formula	space group	method	volume per atom [Å³ per atom]
GeKPd	P4/nmm, #129	DFT-r2SCAN	25.4
AgGeMg	P4/nmm, #129	DFT-r2SCAN	18.9